Computed values

## bare a-InGaZnO4, O atom (bonded to N) of intact adsorbed N2O, 0.86 nm⁻² coverage
r2SCAN on r2SCAN+rVV10 geometries results
remark: one small patch, and a learned potential made the glass
Bader charge of O (ground state): -0.27 e